DFT results

Crystal  Space group  expt.  Functional  Result
GaAgTeSe  #24  -  DFT-r2SCAN  density ρ 5.76 g cm⁻³; energy above the convex hull of competing phases 14 meV atom⁻¹; cohesive energy (E_coh) 3.05 eV per atom
VMg5O6  #12  -  r2SCAN+DMFT on the frontier bands at 600 K, paramagnetic  theoretical paramagnetic-state energy gap from dynamical mean-field theory applied to the frontier bands 6.53 eV; long-lived local moment from DMFT on the frontier bands 3 μ_B
B-tantalum(V) oxide  -  Ta2O5 (phase not stated): shear modulus 58 GPa (effective C44 of textured sputtered film, surface acoustic waves), Young's modulus 119 GPa (film, e-beam deposited on Co-Cr substrate)  DFT-r2SCAN  rigidity modulus 78 GPa; E 197 GPa
Sr6BiAl(BO3)6  R-3  -  DFT-r2SCAN  rigidity modulus 46 GPa; E 117 GPa
CoTi10As5  #97  -  DFT-r2SCAN  maximum local magnetic moment 1.19 μ_B; saturation magnetisation μ_0M_s 0.00 T; Fermi-level spin polarization magnitude 0.00 %; energy gain of the FM state over the most stable alternative spin configuration -5 meV per magnetic atom
V4NaO8  #8  -  r2SCAN+DMFT at 600 K, paramagnetic  largest DMFT instantaneous on-site magnetic moment (z component) 2.17 μ_B; maximum single-axis long-lived local moment of the paramagnetic phase from DMFT 1.92 μ_B
Bi2ZrCs2(010)  #72  -  DFT-r2SCAN  surface energy γ 0.1 J/m^2
Y2O4  #12  -  DFT-r2SCAN  rigidity modulus 48.5 GPa; E 131 GPa